Simulation summary

formula, system, theory, remark, "ε(+1/0) − E_VBM, 4H-SiC [eV]", "ε(0/-1) − E_VBM, 4H-SiC [eV]"
H interstitial near the SiO2/4H-SiC(1-100) interface, "2.0 Å into the 4H-SiC from interface 1, bonded to 1 C + 1 Si at charge +1, bonded to 1 C at charge -1", HISS, one site in one model; a metastable level in HSE06; the same calculation in HSE06 missed its lab check, 2.24, 1.91